DFT results

* cubic barium indium tantalate (Fm-3m): DFT (PBEsol) formation energy from the elements -2.81 eV per atom
* cubic N4NbZr3 (Pm-3m): DFT (LDA) density of states within about 0.2 eV of the Fermi energy 0.397 states/eV per atom
* tetragonal AgRu3 (I4/mmm): DFT (PBEsol) incompressibility 274 GPa
* Zn2SeTe (P-4m2), +3% uniaxial strain along [001], other dimensions held: DFT (PBEsol) directional harmonic mean hole mass ⟨1/mh*⟩⁻¹ 0.171 m0, E_strain 4.967 meV/atom, uniaxial stress (tension positive) 2.282 GPa